r²SCAN+SOC gives AgGaGeO4 (#82) a spin-orbit-induced spin splitting in the valence band of 62 meV and a conduction-band spin splitting Δc of 0.00 meV.